Simulation summary

Within r2SCAN+rVV10, Sb3TeS2 (space group P-3m1) is found to have a shear modulus of 20 GPa and a Young modulus of 51 GPa.
Within r²SCAN, N1 Ni2 Zr4 (space group Fd-3m) is found to have a shear modulus of 75 GPa and a Young modulus of 193 GPa.
beta-ruthenium tetraphosphide (space group P-1) was studied in r2SCAN+rVV10, where its shear modulus equals 117 GPa and its Young modulus equals 283 GPa.
ordered Hf0.25Zr0.75N (space group P-6m2) was studied in r²SCAN, where its shear modulus equals 175 GPa and its Young modulus equals 429 GPa.
BaAl4O7 (space group Pnma) was studied in r²SCAN, where its shear modulus equals 35 GPa and its Young modulus equals 81 GPa.
tetragonal lead titanate was studied in r2SCAN+U, where its shear modulus equals 43 GPa and its Young modulus equals 108 GPa. Experimentally, it has a Young's modulus of 81 GPa (298 K).
Within r²SCAN, Fe1 Nb8 (space group I4/mmm) is found to have a shear modulus of 33 GPa and a Young modulus of 93 GPa.
Within r²SCAN, Mg(SCN)2 (magnesium thiocyanate) (space group C2/m) is found to have a shear modulus of 10 GPa and a Young modulus of 25 GPa.